First-principles data

[DD-RSH-CAM] zinc-blende BP [F-43m], rhodium substitutional on boron: nearest-neighbour distance dNN of Rh (neighbour: P), charge -1 = 2.15 Å, magnitude of the Rh displacement from its lattice site for defect charge -1 = 0.30 Å
[r2SCAN meta-GGA] GaAl3P4 [P-43m], rhodium substitutional on aluminum, chemically ordered alloy: nearest-neighbour distance dNN of Rh (neighbour: P), charge +2 = 2.28 Å, magnitude of the Rh displacement from its lattice site for defect charge +2 = 0.02 Å, nearest-neighbour distance dNN of Rh (neighbour: P), charge +1 = 2.30 Å, magnitude of the Rh displacement from its lattice site for defect charge +1 = 0.06 Å, nearest-neighbour distance dNN of Rh (neighbour: P), charge -1 = 2.35 Å, magnitude of the Rh displacement from its lattice site for defect charge -1 = 0.01 Å